| Compound | Space group | Theory | Resistivity × MFP, worst axis [×10⁻¹⁶ Ω m²] |
|---|---|---|---|
| V4SnC2P | P-6m2 | r²SCAN | 30.6 |